r2SCAN meta-GGA gives the (112̄0) BaZn₃ScGaO₇ surface (P6₃mc, No. 186) (outermost layer a half layer of Zn₂O₄, subsurface BaZnScGaO₃) an outward shift δz of outer Zn atoms with respect to mid-slab of -0.21 Å.
r2SCAN meta-GGA predicts that the (010) surface of Ag2CdGeS4 (Pmn21) (ending in Ag2S2 over GeS) has a surface energy γ of 0.21 J/m².
HSE06 hybrid DFT predicts that a nearest-neighbor Cuᵢ–Sr_Hf pair in m-hafnium oxide has a net spin moment at charge +2 of 1 μB, a net spin moment at charge +1 of 0 μB, a net spin moment at charge 0 of 1 μB and a net spin moment at charge -1 of 0 μB.
r2SCAN meta-GGA predicts that a nearest-neighbor P_Si–B_Si pair in zircon-type hafnium silicate has a metastable (0/-) level relative to the valence band maximum of 5.96 eV and a metastable (-/2-) level relative to the valence band maximum of 4.28 eV.
r2SCAN meta-GGA gives Li interstitial migration in zircon-type ZrSiO₄ (1+ charge state) (remark: this method missed its lab check) a diffusion barrier along [0 0 1] of 0.07 eV.
r2SCAN with HSE06 band edges predicts that Mn on Mg's site in Mg2SeS (P3m1) (site 1b at 1/3 2/3 0.48) has a (+/0) level relative to the valence band maximum of 0.52 eV and a (+/0) level's depth below the conduction band minimum of 3.34 eV.
DD-RSH-CAM gives v_N in Ba₂ZnN₂ (I4/mmm, No. 139) (remark: further charges may be stable) a (+/0) level relative to the valence band maximum of 1.65 eV and a (+/0) level's depth below the conduction band minimum of 0.01 eV.
r2SCAN with HSE06 band edges predicts that C on O's site in La2(SeO3)3 (Pnma) (site 8d at 0.06 0.66 0.76, in the growth that favours it most) (remark: further charges may be stable) has an E_form (E_F at midgap) of 3.46 eV.
r2SCAN meta-GGA predicts that a random solid solution of Ga₀.₈₇₅Mo₀.₁₂₅P (F4̄3m, No. 216) has an average sphere-integrated spin moment magnitude per Mo atom of 0.90 μB.
r2SCAN+rVV10 with HSE06 band edges gives Sb_Se in Rb₄Th₂(P₂Se₆)₃ (P1̄, No. 2) (crystallographic site 2i, (x, y, z) = (0.11, 0.27, 0.83)) a (+/0) level relative to the valence band maximum of 1.14 eV, a (+/0) level's depth below the conduction band minimum of 1.19 eV, a (0/-) level relative to the valence band maximum of 1.27 eV and a (0/-) level's depth below the conduction band minimum of 1.06 eV.
HSE06 hybrid DFT predicts that Cr_Li in ferroelectric lithium niobate (remark: further charges may be stable) has a (5+/4+) level relative to the valence band maximum of 0.79 eV, a (5+/4+) level's depth below the conduction band minimum of 4.33 eV, a (4+/3+) level relative to the valence band maximum of 0.92 eV, a (4+/3+) level's depth below the conduction band minimum of 4.20 eV, a (3+/2+) level relative to the valence band maximum of 1.54 eV and a (3+/2+) level's depth below the conduction band minimum of 3.58 eV.
r2SCAN meta-GGA predicts that a nearest-neighbor Hᵢ–N_O pair in anatase titanium dioxide (I4₁/amd, No. 141) (remark: the host may rearrange around N_O–H_i(+8); N_O–H_i(+8) may not be converged; the host may rearrange around N_O(+7); N_O(+7) may not be converged) has a pair binding energy (positive = bound) for N_O[7+] + Hᵢ[+] → (N_O-Hᵢ)[8+] of -0.19 eV.
r2SCAN meta-GGA predicts that a (0001)-oriented surface of barium fluorapatite (Ba₅(PO₄)₃F) (outermost layer a half layer of Ba, subsurface 3 O) has a surface energy γ of 0.51 J/m².
HSE06 on a learned potential's paths gives v_Y migration in Y₅Mo₂O₁₂ (C2, No. 5) (ion charge: 3, path: the easiest) an E_m of 2.73 eV.
r2SCAN meta-GGA predicts that a single cobalt impurity atom in AlTiN₂ (P4/mmm, No. 123) (remark: it replaces Al) has a solution energy referenced to the solute chemical potential at saturation of -1.40 eV, a misfit volume ΔV of 1.2 Å³ per solute atom and an impurity moment μ_imp of 2.0 μB.
DD-RSH-CAM gives C on O's site in Gd2S3-type Y2O3 (Pnma) (site 4c at 0.13 0.25 0.78) (remark: further charges may be stable) a (4+/+) level relative to the valence band maximum of 3.15 eV, a (4+/+) level's depth below the conduction band minimum of 2.23 eV, a (+/0) level relative to the valence band maximum of 3.64 eV, a (+/0) level's depth below the conduction band minimum of 1.74 eV, a (0/-) level relative to the valence band maximum of 4.06 eV and a (0/-) level's depth below the conduction band minimum of 1.32 eV.
r2SCAN meta-GGA gives the (001) Y₃MnB₇ surface (Cmcm, No. 63) (outermost layer Y, subsurface B and, on the other side, outermost layer B, subsurface B and YMnB) an average surface energy of the two slab faces of 2.35 J/m² and a mean tensile surface stress averaged over in-plane directions of 1.8 N/m.
r2SCAN meta-GGA gives a single antimony impurity atom in cubic tantalum nitride (remark: it replaces Ta) a solution energy referenced to the solute chemical potential at saturation of 4.27 eV and a misfit volume ΔV of 13.8 Å³ per solute atom.
r2SCAN meta-GGA predicts that the (001) silver pyrosulfate surface (P1̄, No. 2) (outermost layer O, subsurface Ag, from the bulk band edges) has an E_vac − E_VBM of 6.70 eV.
r2SCAN meta-GGA gives orthorhombic yttrium fluoride a nearest-neighbour Y–F distance of 2.29 Å.
r2SCAN+rVV10 with HSE06 band edges predicts that Mg_Tb in Cs₃Tb₂DyS₆ (C2/m, No. 12) has an E_ZPL (electron capture, initial charge 0) of 2.35 eV, a Franck–Condon relaxation energy on electron trapping by the 0 charge state of 0.81 eV, an average phonon energy for electron capture in charge state 0 of 25 meV, a Huang–Rhys factor S (lower bound, electron capture, q = 0) of 32.3, a classical CC-diagram barrier to nonradiative electron trapping by a defect of charge 0 of 0.73 eV and an E_em (radiative e⁻ capture, initial charge 0) of 1.54 eV.
HSE06 hybrid DFT predicts that the (010) surface of AgHfF5 (Immm) (ending in F over AgHfF3, from the bulk band edges) has an electron affinity of 3.63 eV.
r2SCAN meta-GGA predicts that the (210) Sr₃NF₃ surface (Pm3̄m, No. 221) (outermost layer Sr₂NF, subsurface SrF₂, from the bulk band edges) has an E_vac − E_VBM of 2.32 eV.
r2SCAN meta-GGA predicts that a single arsenic impurity atom in MnCoGe (P3m1, No. 156) (remark: it replaces Ge) has a solution energy referenced to the solute chemical potential at saturation of 0.62 eV and a misfit volume ΔV of 1.2 Å³ per solute atom.